gaseous Mg(O2CH), name: (formato)magnesium by ωB97M-V//ωB97X-D3(BJ) → Mg 3s component of the MO emptied upon vertical ionization 76 %, O 2p component of the MO emptied upon vertical ionization 8 %, weight of the vertical-ionisation hole orbital outside the span of the occupied free-atom shells 12 %, root-mean-square radius of the orbital emptied on vertical ionisation 1.9 angstrom
gaseous MgO, name: magnesium monoxide by ωB97M-V//ωB97X-D3(BJ) (remark: spin-contaminated) → Mg 3s component of the MO emptied upon vertical ionization 74 %, O 2p component of the MO emptied upon vertical ionization 12 %, weight of the vertical-ionisation hole orbital outside the span of the occupied free-atom shells 12 %, root-mean-square radius of the orbital emptied on vertical ionisation 1.9 angstrom